Calculated properties

We ran r2SCAN on Ca<sub>11</sub>Mn<sub>2</sub>N<sub>10</sub> in Cm, No. 8 and found that its total magnetic moment per atom is 0.09 Bohr magnetons per atom.
We ran r2SCAN+U on K<sub>2</sub>Np(PO<sub>4</sub>)<sub>2</sub> in P-3, No. 147 and found that its total magnetic moment per atom is 0.23 Bohr magnetons per atom.
When LiAc<sub>2</sub>MoO<sub>6</sub> in P2<sub>1</sub>/c, No. 14 is calculated with r2SCAN+U, the total magnetic moment per atom is 0.10 Bohr magnetons per atom.
When ScFeNiSi<sub>2</sub> in I-4m2, No. 119 is calculated with r2SCAN, the total magnetic moment per atom is 0.00 Bohr magnetons per atom.
When CuMo<sub>2</sub>O<sub>7</sub> in P2/c, No. 13 is calculated with r2SCAN+U, the total magnetic moment per atom is 0.00 Bohr magnetons per atom.
We ran r2SCAN on ScMn5Pt6 in Cmmm and found that its total magnetic moment per atom is 0.00 Bohr magnetons per atom.
When ZrV<sub>2</sub>Mo in Immm, No. 71 is calculated with r2SCAN, the total magnetic moment per atom is 0.00 Bohr magnetons per atom.
When La<sub>5</sub>Mg<sub>2</sub>Sn in I4/mmm, No. 139 is calculated with r2SCAN, the total magnetic moment per atom is 0.00 Bohr magnetons per atom.